When a (100) slab of Ti6MoCu (space group I4/mmm) (10.7 Å thick) is calculated with MACE-MPA-0 (machine-learned potential), the surface energy is 1.8 J/m². When a (100) slab of trinickel silicide (space group I4/mmm) (3.5 Å thick) is calculated with HSE06 (remark: doubtful: it includes the strain energy of another functional's geometry), the surface energy is 2.0 J/m². When the (100) surface of ZrTiN (space group Pmn21) (4.7 Å film) is calculated with LDA (remark: doubtful: it includes the strain energy of another functional's geometry), the surface energy is 2.7 J/m². When the (100) surface of MoRuAl4 (space group Cmmm) (4.5 Å film) is calculated with PET-OMat-S (machine-learned potential), the surface energy is 1.6 J/m².